First-principles data

Task: estimate the B3LYP result for the calcium tin ruthenium oxide Ca15Sn16RuO48 (space group R3, no. 146).
Answer: magnetic moment 0.05 μB per atom

Q: What does DFT (r2SCAN) give for LiSrNi intermetallic (space group P-62m, no. 189)?
A: The magnetic moment is 0.00 μB per atom.

Q: What does r2SCAN+rVV10 give for GdIn17GeSe8S9 (space group R3m, no. 160) (remark: the magnetic order is undecided)?
A: The magnetic moment is 0.19 μB per atom.

Q: What does hybrid DFT (HSE06) give for rhombohedral BaTiO3?
A: The magnetic moment is 0.00 μB per atom.

Task: estimate the DFT (r2SCAN) result for Sn(CO3)2 (space group P21/c, no. 14).
Answer: magnetic moment 0.00 μB per atom

Task: estimate the DFT (r2SCAN) result for MgFeIr2 intermetallic (space group Fm-3m, no. 225).
Answer: magnetic moment 1.04 μB per atom

Task: estimate the DFT (r2SCAN) result for ramsdellite TiO2 (space group Pnma, no. 62).
Answer: magnetic moment 0.00 μB per atom

Q: What does hybrid DFT (HSE06) give for the thallium strontium zinc oxide Tl2Sr11Zn23O36 (space group P1, no. 1)?
A: The magnetic moment is 0.00 μB per atom.

Q: What does B3LYP give for CaCd11Zn11BeO24 (space group P1, no. 1)?
A: The magnetic moment is 0.00 μB per atom.

Task: estimate the r2SCAN+rVV10 result for TiSiSe (space group P4/nmm).
Answer: magnetic moment 0.00 μB per atom

Q: What does DFT (r2SCAN) give for the aluminum oxide Al12O17 (space group Cm, no. 8)?
A: The magnetic moment is 0.00 μB per atom.

Task: estimate the DFT (r2SCAN) result for Ca2PbSnSi2O10 (space group P21, no. 4).
Answer: magnetic moment 0.00 μB per atom

Task: estimate the r2SCAN+rVV10 result for CsPd10Sn2Te4 (space group P4/mmm).
Answer: magnetic moment 0.00 μB per atom

Task: estimate the r2SCAN+rVV10 result for Bi4SbS7 (space group Cm, no. 8).
Answer: magnetic moment 0.00 μB per atom

Q: What does DFT (r2SCAN) give for Ta4PtZn2 intermetallic (space group P6222, no. 180)?
A: The magnetic moment is 0.00 μB per atom.

Task: estimate the DFT (r2SCAN) result for Ti5Tc4Co2 intermetallic (space group Cmcm, no. 63).
Answer: magnetic moment 0.00 μB per atom

Q: What does r2SCAN+rVV10 give for rock-salt NbC (space group Fm-3m, no. 225)?
A: The magnetic moment is 0.00 μB per atom.

Task: estimate the DFT (r2SCAN) result for Ni3ZnGaAl intermetallic (space group Amm2, no. 38).
Answer: magnetic moment 0.00 μB per atom

Q: What does r2SCAN+rVV10 give for the zinc iodide ZnI2 (space group P3m1, no. 156)?
A: The magnetic moment is 0.00 μB per atom.

Task: estimate the DFT (r2SCAN) result for the zinc gold oxide Zn3Au2O6 (space group Cccm, no. 66).
Answer: magnetic moment 0.00 μB per atom

Task: estimate the r2SCAN+rVV10 result for Ga4SiS8 (space group F-43m, no. 216).
Answer: magnetic moment 0.00 μB per atom

Q: What does DFT (r2SCAN) give for the barium beryllium oxide Ba2BeO3 (space group C2/m, no. 12)?
A: The magnetic moment is 0.00 μB per atom.

Task: estimate the DFT (r2SCAN) result for Li2PdPtIn intermetallic (space group R3m, no. 160).
Answer: magnetic moment 0.00 μB per atom

Q: What does r2SCAN+rVV10 give for the cesium thorium iodide CsTh2I5 (space group Pbcm, no. 57)?
A: The magnetic moment is 0.00 μB per atom.